First-principles data

MgZn4O5 in P3m1
functional: ensemble Monte Carlo (on r2SCAN's valleys corrected by HSE06)
relative decrease in electron velocity between the peak-velocity field and twice that field at 600 K: 21 %
peak drift velocity vp of electrons at 600 K: 1.79 10⁷ cm/s
E-field to attain 90% of max. electron velocity (600 K): 360 kV/cm
μe along the field (Monte Carlo, 600 K): 74 cm² V⁻¹ s⁻¹
field Ep at the maximum of the 600 K electron velocity-field curve: 520 kV/cm
average energy per electron at 600 K in an electric field of 100 kV/cm: 0.089 eV